DFT results

## rhombohedral dibismuth triselenide (R-3m), yttrium at the bismuth position (Y_Bi)
r²SCAN+rVV10 results
nearest-neighbour distance dNN of Y (neighbour: Se), charge 0: 2.86 Å
magnitude of the Y displacement from its lattice site for defect charge 0: 0.12 Å